{"formula": "V_O near the interface of orthorhombic Hf₀.₅Zr₀.₅O₂ with its (100) face on amorphous SiO₂", "case": "4.5 Å into the orthorhombic Hf0.5Zr0.5O2 from interface 1, at a site bonded to 2 Hf + 1 Zr", "xc": "HISS", "remark": "one site in one model; shallow levels aren't counted", "thermodynamically stable charge state at E_F = E_VBM of orthorhombic Hf₀.₅Zr₀.₅O₂ [e]": 2, "stable charge q for E_F at the CBM of orthorhombic Hf₀.₅Zr₀.₅O₂ [e]": 0.00}